DFT results

compound & system & theory & remark & distance between cation planes 1 and 2, counting inward from the surface (average of top and bottom faces) [angstrom] \\
\hline
vacuum-separated HfO$_{2}$ (001) slab containing 2 cation planes and constructed from the tetragonal structure (space group P42/nmc) & indexed with a = 3.6 Å, b = 3.6 Å, c = 5.2 Å, 2 × (O → 2 F) per 25 Å² surface cell on each side & r²SCAN+rVV10 & not checked against measurements; the film left that phase as it relaxed, and what it became depends on the search & 2.698 \\
a free-standing (100) film of 2 cation layers cut from cubic (Fm-3m) ZrO2 & bare, held to its symmetry & r²SCAN+rVV10 & not checked against measurements; keeps its phase only while its symmetry is held & 2.555 \\